Simulation summary

Calculations on La₃NiAl₃Si₂ (P6̄2m) with DFT (r2SCAN) yield an EFG tensor eigenvalue Vzz for La of 5.74 ×10²¹ V/m², a La quadrupolar asymmetry parameter ηQ of 0.47, a magnitude of e²qQ/h at the La site of 28.6 MHz, a highest NQR transition frequency for La of 5.98 MHz, an EFG tensor eigenvalue Vzz for Ni of 3.24 ×10²¹ V/m² and a Ni quadrupolar asymmetry parameter ηQ of 0.11.